Computed values

diffusion Monte Carlo on cohesion (with LDA's fixed nodes, against r2SCAN) gives Mg6SiO8 in Fm-3m a change in cohesive energy on going from DFT to diffusion QMC of -0.09 eV atom⁻¹.
HSE06 hybrid DFT predicts that LiZnBO3 in Cc has a calculated band gap of 5.60 eV.